According to HSE06-D3(BJ)//r2SCAN+rVV10, the etch step (*O)2Si(OH)2 + HF(g) + H2O(g) → (*O)SiF(OH)2 + *OH + H2O(g) (HF breaking the Si-O back bond, with H2O as the proton's relay) on amorphous SiO2 with 4.1 OH per nm² (at a site where one Si atom starts bonded to O at 1.60, O at 1.63, O at 1.64, O at 1.64 Å, 1.45 nm² cell) (remark: r2SCAN+rVV10 missed its lab check on barriers; one patch of a glass that a learned potential made; one site of one small amorphous model; the surface is metastable, as it has a lower form) has a reaction barrier with respect to the adsorbed reactant of 1.00 eV, an E<sub>TS</sub> relative to the separated reactants of -0.35 eV and a reverse barrier from the adsorbed products of 0.72 eV.

At the r2SCAN on HSE06 geometries level, Pd substituting for Al in sapphire (Al<sub>2</sub>O<sub>3</sub>) (charge -2, spin 1/2, about C1 symmetry, nucleus: O with 3 Al at 1.77 to 1.86 Å and 1 Pd at 2.10 Å, 2.1 Å from the atom with the most spin) (remark: the sign means little, as η is near 1) shows a quadrupolar coupling constant χ of oxygen-17 of 1.81 MHz.

According to hybrid DFT (HSE06), Mg on In's site next to N on O's site in bixbyite In2O3 (Ia-3) (charge +1, spin 1/2, on the In site with 6 O at a mean 2.19 Å, about C1 symmetry, nucleus: O with 1 Mg at 2.03 Å and 3 In at 2.13 to 2.23 Å, 3.16 Å from the atom with the most spin) has an atomic p spin population ρ<sub>p</sub> (PAW sphere) of 0.016 electrons.

According to rev-vdW-DF2, Ru at the coincidence interface of Rh(111) with two sheets of graphene (one solute atom per 0.81 nm², matched at 13:16 surface cells, rotated by 13.9°, graphene strained by -1.6% and -1.6%) (remark: the same calculation in r2SCAN missed its lab check; an idealized interface, with no sites tried inside the graphene) has a ΔW<sub>sep</sub> per solute atom (Rice-Wang), solute on the Rh fracture surface, negative for embrittlement of 0.01 eV.

According to DFT (r2SCAN), an O atom (bonded to 2 Ga and 1 Zn; 2.69 Å from the defect) at an O vacancy (charge 0; the missing O was bonded to 3 Ga; nearest metals Ga at 1.3 Å, Ga at 1.8 Å, Ga at 2.9 Å, Zn at 3.4 Å and Ga at 3.5 Å) in amorphous Ga-Zn oxide (Ga:Zn = 2:1) (remark: such values missed their lab check; a learned potential made the glass; includes a lasting rearrangement of the glass; the sign means little, as η is near 1) has a ¹⁷O C_Q of -5.00 MHz and a quadrupolar asymmetry parameter η<sub>Q</sub> of 0.91.

According to r2SCAN ΔSCF, Be on Al's site next to O on N's site in wurtzite AlN (P63mc) (charge 0, atom: Al with 1 O at 1.84 Å and 3 N at 1.87 to 1.88 Å, 1.8 Å from the defect) (remark: such values missed their lab check, which had only other elements) has an Al 2p XPS chemical shift relative to the defect-free host of 0.48 eV, an initial-state Al 2p binding-energy shift with respect to the pristine crystal of 0.39 eV and a final-state term of the Al 2p CLS (referenced to the defect-free bulk) of 0.09 eV.

According to DFT (r2SCAN), Ru substituted on the Co site in the B20 CoSi(001)/O-terminated low-quartz SiO<sub>2</sub>(0001) coincidence interface (one solute atom per 1.54 nm², matched at 8:7 surface cells, rotated by 0°, SiO2 strained by 2.9% and 1.8%) (remark: not checked against measurements; an idealized interface, with no sites tried inside the SiO2; the partner has distorted; r2SCAN probably overstates its magnetism; the host has moments that may be an artifact; the interface was relaxed in a higher electronic state; the conductor would break within itself first; the fracture surfaces are metastable; the bare oxygen-rich face may have a lower form) has a free-surface segregation energy (substitutional, bulk CoSi reference, solute on the CoSi fracture face, negative = binding) of -0.85 eV.

According to rev-vdW-DF2, an ordered monolayer of the carboxylic acid C7H6O2 (R-COOH → RCOO* + H*, R = phenyl, H* on a surface anion) on clean rutile SnO<sub>2</sub> (110) surface (2.33 molecules per nm², 1 per cell) (remark: this kind of calculation missed its lab check; sensitive to the slab's thickness; such tilts were far too large) has an inclination of the molecular tails to the surface normal of 16 degrees.

At the DFT (r2SCAN) level, an In atom (bonded to 4 O and 1 H; to 5 O without the defect; 2.12 Å from the defect) at an O vacancy holding one H (charge +1; as H on metal; the missing O was bonded to 1 In and 2 Ga; nearest metals Ga at 1.9 Å, In at 2.2 Å, Ga at 2.4 Å, Ga at 2.9 Å and Ga at 3.5 Å) in amorphous indium gallium oxide with an atomic In:Ga ratio of 1:1 (remark: such values missed their lab check, which had only other elements; a learned potential made the glass) shows a ¹¹⁵In NQCC (C_Q) of 144 MHz and a quadrupolar asymmetry parameter η<sub>Q</sub> of 0.69.

At the r2SCAN ΔSCF on r2SCAN+rVV10 geometries level, an O atom (bonded to C, and to Ir of the surface) of intact adsorbed EtCOOH on O-covered Ir(111) (0.25 ML, fcc sites, 2×2) (coverage 0.98 per nm²) (remark: not checked against measurements; at best metastable, as a reacted form is lower) shows a core-level O 1s binding-energy shift (relative to O bonded to C in gaseous EtCOOH, after adding the adsorbate-free surface's work function) of -0.32 eV, an initial-state part of the O 1s shift (relative to O bonded to C in gaseous EtCOOH, after adding the adsorbate-free surface's work function) of 2.50 eV and a final-state (screening) part of the O 1s shift (relative to O bonded to C in gaseous EtCOOH, after adding the adsorbate-free surface's work function) of -2.82 eV.

According to r2SCAN+rVV10, a vacuum-separated Hf<sub>0.5</sub>Zr<sub>0.5</sub>O<sub>2</sub> (011) slab containing 12 cation planes and constructed from the antipolar orthorhombic structure (space group Pbca) (indexed on a 10.0 × 5.2 × 5.1 Å cell, Hf and Zr in alternate planes, bare) (remark: this method missed its lab check) has a cation interlayer relaxation Δd_1,2 vs. bulk (counted from the higher-E<sub>vac</sub> surface) of -10.8 %, a cation interlayer relaxation Δd_2,3 vs. bulk (counted from the higher-E<sub>vac</sub> surface) of 3.7 %, a cation interlayer relaxation Δd_3,4 vs. bulk (counted from the higher-E<sub>vac</sub> surface) of 0.0 %, a cation interlayer relaxation Δd_4,5 vs. bulk (counted from the higher-E<sub>vac</sub> surface) of 0.0 %, a cation interlayer relaxation Δd_5,6 vs. bulk (counted from the higher-E<sub>vac</sub> surface) of -0.3 % and a cation interlayer relaxation Δd_6,7 vs. bulk (counted from the higher-E<sub>vac</sub> surface) of 0.2 %.

According to r2SCAN+rVV10//rev-vdW-DF2, SiH<sub>3</sub>SiHSiH<sub>3</sub> adsorbed on the N(CH<sub>3</sub>)<sub>2</sub>-precovered Si-terminated Mo<sub>3</sub>Si(110) surface (3.7 N(CH<sub>3</sub>)<sub>2</sub>/nm²) (1.35 nm² cell) (remark: the same calculation in rev-vdW-DF2 missed its lab check on clean surfaces; the layer rearranges into a higher form than its reference, and a lower one may exist; an adsorbate has partly split; the search may have missed a lower arrangement of the layer) has an E<sub>f</sub> (vs. SiH<sub>4</sub>(g), H<sub>2</sub>(g)) of -1.97 eV and a shift in adsorption energy vs. the clean surface (positive if weaker) of 0.24 eV.

According to rev-vdW-DF2, an ordered monolayer of the carboxylic acid C7H5F9O2 (R-COOH → RCOO* + H*, R = 1H,1H,2H,2H-perfluorohexyl, H* on a surface anion) on clean anatase TiO<sub>2</sub>(101) surface (2.07 molecules per nm², 2 per cell) (remark: this kind of calculation missed its lab check; such changes were mostly too negative) has a work function shift ΔΦ on coating (vacuum-level step, excluding band bending) of -0.45 eV.

At the hybrid DFT (HSE06) level, the complex formed by In substituting for Hf and Lu substituting for Hf in monoclinic HfO<sub>2</sub> (P2<sub>1</sub>/c, No. 14) (net spin 0 μB at charge 0 and 1 μB at charge -1) (remark: one charge is never the lowest (negative U); the carrier changes its orbital on the way; one vibration describes it poorly; the host also self-traps holes; from an extrapolated curve; such barriers missed their lab check, and real ones can be far lower) shows a Marcus barrier for hole capture in charge state -1 of 0.22 eV.

According to r2SCAN with half a core hole, an O atom (neighbours Zn at 1.86 Å (which has 4 O), In at 2.07 Å (5 O), In at 2.09 Å (5 O); 1.98 Å from the defect) at an O vacancy (charge +2; the missing O was bonded to 2 In, 1 Ga and 1 Zn; nearest metals In at 2.5 Å, Zn at 2.5 Å, In at 2.6 Å, Ga at 3.1 Å and Ga at 3.1 Å) in amorphous multicomponent oxide with In, Ga and Zn cations in a mole ratio of 3:2:1 (1 eV broadening, energy scale calibrated to ZnO's measured peak) (remark: not checked against measurements; a learned potential made the glass) has a X-ray absorption cross-section σ at O K-edge peak 1 of 3 of 1.12 Mb, an O K-edge absorption cross section at the 2nd of 3 peaks of 1.20 Mb and a photoabsorption cross-section σ at the 3rd of 3 O K-edge peaks of 0.38 Mb.

At the HSE06 on r2SCAN geometries level, an interstitial Ir atom in organosilicate glass (SiCOH) with one methyl per three Si atoms (charge +1, mean over cells) (remark: not checked against measurements; the glass is a bond-switching model; a saddle is unconfirmed; a lower path may be missing; an electronic state is unsure) shows an energy barrier to migrate 10 Å from the most stable site of 4.19 eV.

According to RPBE on rescaled r2SCAN geometries, B bound to the Co vacancy in CoSi (P2<sub>1</sub>3, No. 198) (B next to 3 Co and 4 Si, including the vacancy's formation, B taken from α-rhombohedral B, removed Co referred to the pure element) (remark: not checked against measurements) has an energy of solution ΔE<sub>sol</sub> (ZPE not included) of 3.61 eV.

At the HSE06 on r2SCAN geometries level, an H atom (neighbours Zn at 1.72 Å (which has 4 O), In at 1.76 Å (4 O); nearest O at 2.22 and 2.64 Å) at interstitial H (charge -1; as H on metal; nearest metals Zn at 1.7 Å, In at 1.8 Å, Zn at 2.8 Å, Ga at 3.1 Å and In at 3.2 Å) in amorphous multicomponent oxide with In, Ga and Zn cations in a mole ratio of 3:1:1 (remark: such values missed their lab check, which had only other elements; a learned potential made the glass; usually not the lowest form at this charge) shows a NQCC C_Q for ²H of 0.069 MHz and a quadrupolar asymmetry parameter η<sub>Q</sub> of 0.33.

At the RPBE on rescaled r2SCAN geometries level, a single Cl atom inserted into amorphous Ti<sub>37</sub>Al<sub>27</sub>C<sub>36</sub> (in one cell, at the most stable site, with nearby atoms Al 2.30, Ti 2.41, Ti 2.57, Ti 2.71 Å away, without zero-point energy) (remark: not checked against measurements; the glass itself settled at a site, which makes this unsure; a most stable site has a host atom moved to another place, and a lower one may have been missed; a learned potential made the glass) shows a solution energy E<sub>s</sub> per dissolved atom at the energetically preferred site, from Cl<sub>2</sub> gas of -0.69 eV.

At the DFT (PBEsol) level, the band of the C-O stretch of O bonded to C and two Mo (the 3rd highest in wavenumber of 3 such; one mode per cell) at the reacting site after the step Ru(dmbd)(CO)3 → Ru(dmbd)(CO)2* + CO* (dmbd = 2,3-dimethylbutadiene) on bare Mo(110) surface (1.1 nm² cell) (remark: the product may have lower forms) shows a mean length of the bonds involved in the stretch of 1.348 angstrom.

At the r2SCAN with HSE06 band edges level, an As interstitial in zircon-type HfSiO<sub>4</sub> (remark: a lower state may be missing; a charge may not be stable; the carriers may be the host's own; a further charge may be stable) shows a lowest stable charge state of -5 e.

At the DD-RSH-CAM level, Pt on B's site in Al7BN8 (Cm) (an ordered alloy) (remark: spin-orbit coupling matters here, and is left out; less sure for a partly filled d or f shell) shows a (−1/−2) level relative to the valence band maximum of 3.53 eV, a (−1/−2) level's depth below the conduction band minimum of 2.36 eV, a (−2/−3) level relative to the valence band maximum of 4.55 eV and a (−2/−3) level's depth below the conduction band minimum of 1.34 eV.

According to r2SCAN-D4//ωB97X-D3(BJ), the gas-phase dissociative electron attachment e⁻ + Zr(NMe2)3(SMe) → Zr(NMe2)3 + SMe⁻ (remark: not checked against measurements) has a thermodynamic energy threshold E<sub>thr</sub> at 0 K of 2.02 eV.

According to ωB97M-V/SMD//B3LYP-D4, the aqueous cleavage of the Ge-Ge bond of GeH3-GeH3 (a cluster model of germanium) by water (helped by NH3) (3 further explicit waters, etchant at 1 mol/L, direct path with no adduct) (remark: this method missed its lab check) has a G(reactant complex) − G(separated reactants) at 25 °C of 25.7 kJ mol⁻¹, a Gibbs energy of activation Δ‡G at 25 °C for step 1 (germanium–oxygen bond formation, germanium–germanium bond cleavage and hydrogen transfer) referenced to the separated reactants of 122.3 kJ mol⁻¹, a free energy at 25 °C of the bond-cleaved intermediate with a new group on the centre, relative to the isolated reactants of 111.4 kJ mol⁻¹, a TS2 free energy referenced to the free reactants (H-transfer step, T = 25 °C) of 139.0 kJ mol⁻¹ and a relative Gibbs energy of the post-reaction complex (25 °C, separated reactants as zero) of 40.5 kJ mol⁻¹.